## InGaZnO4 in the amorphous state, Zn atom (bonded to 4 O; 3.57 Å from the defect) at interstitial H (charge -1; as H on metal; nearest metals In at 1.8 Å, In at 2.0 Å, Ga at 3.0 Å, Ga at 3.0 Å and In at 3.1 Å)
DFT (r2SCAN) results
remark: such values missed their lab check; a learned potential made the glass; usually not the lowest form at this charge; includes a lasting rearrangement of the glass
C_Q (e²qQ/h) of ⁶⁷Zn: 16.0 MHz
quadrupolar asymmetry parameter η_Q: 0.30

## In-Ga-Zn oxide (amorphous, 1:2:1 metal atomic ratio), Zn atom (neighbours O at 1.90, 1.91 and 2.17 Å; H at 1.70 Å; nearest metal In at 3.11 Å; 1.7 Å from the defect) at an O vacancy holding two H (charge +2; as one H on metal and a hydroxyl; the missing O was bonded to 1 In, 2 Ga and 1 Zn; nearest metals Zn at 1.8 Å, In at 2.0 Å, Ga at 2.4 Å, Ga at 2.8 Å and Ga at 3.2 Å)
LAK on r²SCAN geometries results
remark: such values missed their lab check; a learned potential made the glass; includes a lasting rearrangement of the glass
C_Q (e²qQ/h) of ⁶⁷Zn: -27.0 MHz
quadrupolar asymmetry parameter η_Q: 0.76

## In-Ga-Zn oxide (amorphous, 1:1:2 metal atomic ratio), Zn atom (bonded to 4 O; to 5 O without the defect; 2.99 Å from the defect) at interstitial H (charge -1; as H on metal; nearest metals In at 1.8 Å, In at 2.0 Å, In at 2.9 Å, Zn at 3.0 Å and Zn at 3.0 Å)
DFT (r2SCAN) results
remark: such values missed their lab check; a learned potential made the glass; usually not the lowest form at this charge; includes a lasting rearrangement of the glass; the sign means little, as η is near 1
C_Q (e²qQ/h) of ⁶⁷Zn: -10.5 MHz
quadrupolar asymmetry parameter η_Q: 0.99

## In-Ga-Zn oxide (amorphous, 1:3:6 metal atomic ratio), Zn atom (bonded to 3 O; to 4 O without the defect; 2.38 Å from the defect) at an O vacancy (charge +2; the missing O was bonded to 2 Ga and 2 Zn; nearest metals Zn at 2.4 Å, Ga at 2.4 Å, Zn at 2.5 Å, Ga at 3.0 Å and Zn at 3.1 Å)
DFT (r2SCAN) results
remark: such values missed their lab check; a learned potential made the glass
C_Q (e²qQ/h) of ⁶⁷Zn: 61.5 MHz
quadrupolar asymmetry parameter η_Q: 0.30

## amorphous indium zinc oxide with an atomic In:Zn ratio of 1:5, Zn atom (neighbours O at 1.97, 2.11, 2.21 and 2.41 Å; H at 1.62 Å; nearest metal Zn at 2.70 Å; 1.62 Å from the defect) at interstitial H (charge -1; as H on metal; nearest metals Zn at 1.6 Å, In at 2.1 Å, Zn at 2.6 Å, Zn at 3.2 Å and Zn at 3.2 Å)
LAK on r²SCAN geometries results
remark: such values missed their lab check; a learned potential made the glass; usually not the lowest form at this charge
C_Q (e²qQ/h) of ⁶⁷Zn: -30.6 MHz
quadrupolar asymmetry parameter η_Q: 0.10

## In-Ga-Zn oxide (amorphous, 10:1:1 metal atomic ratio), Zn atom (bonded to 4 O; 3.38 Å from the defect) at interstitial H (charge -1; as H on metal; nearest metals In at 1.7 Å, In at 2.2 Å, Zn at 2.3 Å, Zn at 3.4 Å and In at 3.5 Å)
HSE06 on r²SCAN geometries results
remark: such values missed their lab check; a learned potential made the glass; usually not the lowest form at this charge; includes a lasting rearrangement of the glass; the sign means little, as η is near 1
C_Q (e²qQ/h) of ⁶⁷Zn: 21.3 MHz

## amorphous Ga-Zn oxide (Ga:Zn = 1:2), Zn atom (bonded to 4 O; 3.49 Å from the defect) at an O vacancy (charge 0; the missing O was bonded to 2 Ga and 1 Zn; nearest metals Ga at 1.6 Å, Ga at 1.6 Å, Zn at 2.9 Å, Zn at 3.4 Å and Zn at 3.4 Å)
HSE06 on r²SCAN geometries results
remark: such values missed their lab check; a learned potential made the glass; includes a lasting rearrangement of the glass
C_Q (e²qQ/h) of ⁶⁷Zn: -20.9 MHz

## amorphous gallium zinc oxide with an atomic Ga:Zn ratio of 1:5, Zn atom (bonded to 4 O; 3.66 Å from the defect) at interstitial H (charge -1; as H on metal; nearest metals Ga at 1.6 Å, Zn at 2.0 Å, Zn at 2.8 Å, Zn at 2.9 Å and Zn at 3.1 Å)
LAK on r²SCAN geometries results
remark: such values missed their lab check; a learned potential made the glass; usually not the lowest form at this charge; includes a lasting rearrangement of the glass
C_Q (e²qQ/h) of ⁶⁷Zn: -14.0 MHz

## In-Ga-Zn oxide (amorphous, 1:3:2 metal atomic ratio), Zn atom (bonded to 4 O; 3.63 Å from the defect) at interstitial H (charge -1; as a hydroxyl; nearest metals Zn at 2.4 Å, In at 2.7 Å, In at 2.8 Å, Ga at 2.8 Å and Ga at 3.0 Å)
HSE06 on r²SCAN geometries results
remark: such values missed their lab check; a learned potential made the glass; it may ionize in a larger cell; metals trap two of the electrons, and in HSE06 such forms are almost never as stable as charge +1
C_Q (e²qQ/h) of ⁶⁷Zn: 18.1 MHz

## In-Ga-Zn oxide (amorphous, 4:2:3 metal atomic ratio), Zn atom (bonded to 4 O; 3.49 Å from the defect) at interstitial H (charge +1; as a hydroxyl; nearest metals Zn at 2.5 Å, Zn at 2.5 Å, In at 2.5 Å, Ga at 2.8 Å and Ga at 2.8 Å)
HSE06 on r²SCAN geometries results
remark: such values missed their lab check; a learned potential made the glass
C_Q (e²qQ/h) of ⁶⁷Zn: 23.5 MHz

## amorphous In-Ga-Zn oxide (In:Ga:Zn = 3:1:2), Zn atom (bonded to 4 O; 3.58 Å from the defect) at an O vacancy (charge +2; the missing O was bonded to 1 In and 2 Zn; nearest metals Zn at 2.2 Å, In at 2.6 Å, Zn at 2.9 Å, Zn at 3.2 Å and In at 3.2 Å)
HSE06 on r²SCAN geometries results
remark: such values missed their lab check; a learned potential made the glass
C_Q (e²qQ/h) of ⁶⁷Zn: 20.3 MHz

## In-Ga-Zn oxide (amorphous, 2:1:2 metal atomic ratio), Zn atom (bonded to 3 O; 3.60 Å from the defect) at interstitial H (charge -1; as a hydroxyl; nearest metals In at 2.6 Å, Zn at 2.7 Å, In at 2.7 Å, In at 2.7 Å and In at 2.8 Å)
LAK on r²SCAN geometries results
remark: such values missed their lab check; a learned potential made the glass; it may ionize in a larger cell; metals trap two of the electrons, and in HSE06 such forms are almost never as stable as charge +1; includes a lasting rearrangement of the glass
C_Q (e²qQ/h) of ⁶⁷Zn: 55.8 MHz

## In-Ga-Zn oxide (amorphous, 2:1:3 metal atomic ratio), Zn atom (bonded to 4 O at 1.98 to 2.06 Å), quenched, defect-free, sample ID 1
DFT (r2SCAN) results
remark: such values missed their lab check; a learned potential made the glass
C_Q (e²qQ/h) of ⁶⁷Zn: 13.4 MHz
quadrupolar asymmetry parameter η_Q: 0.79

## amorphous gallium zinc oxide with an atomic Ga:Zn ratio of 1:1, Zn atom (bonded to 4 O; 3.68 Å from the defect) at interstitial H (charge +1; as a hydroxyl; nearest metals Ga at 2.4 Å, Ga at 2.5 Å, Ga at 2.5 Å, Zn at 2.6 Å and Zn at 2.7 Å)
HSE06 on r²SCAN geometries results
remark: such values missed their lab check; a learned potential made the glass
C_Q (e²qQ/h) of ⁶⁷Zn: -17.3 MHz

## amorphous indium zinc oxide with an atomic In:Zn ratio of 1:2, Zn atom (bonded to 4 O at 1.93 to 2.09 Å), quenched, defect-free, sample ID 1
DFT (r2SCAN) results
remark: such values missed their lab check; a learned potential made the glass
C_Q (e²qQ/h) of ⁶⁷Zn: 22.3 MHz
quadrupolar asymmetry parameter η_Q: 0.88

## In-Ga-Zn oxide (amorphous, 5:1:6 metal atomic ratio), Zn atom (bonded to 5 O at 1.98 to 2.38 Å), quenched, defect-free, sample ID 1
r²SCAN with semicore states results
remark: such values missed their lab check; a learned potential made the glass
C_Q (e²qQ/h) of ⁶⁷Zn: 18.5 MHz

## In-Ga-Zn oxide (amorphous, 1:1:4 metal atomic ratio), Zn atom (bonded to 4 O; 3.65 Å from the defect) at an O vacancy (charge 0; the missing O was bonded to 1 Ga and 2 Zn; nearest metals Zn at 1.5 Å, Ga at 1.6 Å, Zn at 1.8 Å, Zn at 3.4 Å and In at 3.6 Å)
DFT (r2SCAN) results
remark: such values missed their lab check; a learned potential made the glass
C_Q (e²qQ/h) of ⁶⁷Zn: 9.4 MHz
quadrupolar asymmetry parameter η_Q: 0.75

## In-Ga-Zn oxide (amorphous, 3:1:1 metal atomic ratio), Zn atom (bonded to 6 O; to 5 O without the defect; 3.15 Å from the defect) at an O vacancy holding one H (charge -1; as H on metal; the missing O was bonded to 2 In and 1 Zn; nearest metals In at 1.6 Å, In at 2.1 Å, In at 2.2 Å, Zn at 2.6 Å and Zn at 3.1 Å)
HSE06 on r²SCAN geometries results
remark: such values missed their lab check; a learned potential made the glass; it may ionize in a larger cell; metals trap two of the electrons, and in HSE06 such forms are almost never as stable as charge +1
C_Q (e²qQ/h) of ⁶⁷Zn: -12.3 MHz

## amorphous gallium zinc oxide with an atomic Ga:Zn ratio of 5:1, Zn atom (bonded to 5 O; 3.54 Å from the defect) at an O vacancy (charge +2; the missing O was bonded to 2 Ga and 2 Zn; nearest metals Ga at 2.2 Å, Ga at 2.4 Å, Zn at 2.5 Å, Zn at 2.7 Å and Ga at 3.0 Å)
HSE06 on r²SCAN geometries results
remark: such values missed their lab check; a learned potential made the glass; includes a lasting rearrangement of the glass
C_Q (e²qQ/h) of ⁶⁷Zn: 21.4 MHz

## amorphous indium zinc oxide with an atomic In:Zn ratio of 1:1, Zn atom (bonded to 5 O; to 4 O without the defect; 3.91 Å from the defect) at an O vacancy (charge 0; the missing O was bonded to 2 In and 1 Zn; nearest metals In at 1.7 Å, Zn at 1.7 Å, In at 1.8 Å, Zn at 3.4 Å and Zn at 3.5 Å)
HSE06 on r²SCAN geometries results
remark: such values missed their lab check; a learned potential made the glass
C_Q (e²qQ/h) of ⁶⁷Zn: -35.3 MHz

## amorphous In-Zn oxide (In:Zn = 2:1), Zn atom (bonded to 5 O; 2.79 Å from the defect) at interstitial H (charge -1; as a hydroxyl; nearest metals In at 2.6 Å, Zn at 2.7 Å, In at 2.7 Å, In at 2.7 Å and Zn at 2.8 Å)
HSE06 on r²SCAN geometries results
remark: such values missed their lab check; a learned potential made the glass; it may ionize in a larger cell; metals trap two of the electrons, and in HSE06 such forms are almost never as stable as charge +1
C_Q (e²qQ/h) of ⁶⁷Zn: 4.8 MHz

## In-Ga-Zn oxide (amorphous, 2:1:1 metal atomic ratio), Zn atom (bonded to 4 O; 3.22 Å from the defect) at an O vacancy holding two H (charge 0; as two H on metals; the missing O was bonded to 2 In and 2 Zn; nearest metals Zn at 2.0 Å, In at 2.1 Å, In at 2.2 Å, Zn at 2.5 Å and Zn at 3.4 Å)
HSE06 on r²SCAN geometries results
remark: such values missed their lab check; a learned potential made the glass
C_Q (e²qQ/h) of ⁶⁷Zn: 15.1 MHz

## amorphous indium zinc oxide with an atomic In:Zn ratio of 5:1, Zn atom (bonded to 4 O; 3.74 Å from the defect) at interstitial H (charge -1; as a hydroxyl; nearest metals In at 2.4 Å, In at 2.7 Å, In at 2.7 Å, In at 2.7 Å and In at 2.8 Å)
LAK on r²SCAN geometries results
remark: such values missed their lab check; a learned potential made the glass; it may ionize in a larger cell; metals trap two of the electrons, and in HSE06 such forms are almost never as stable as charge +1
C_Q (e²qQ/h) of ⁶⁷Zn: -25.3 MHz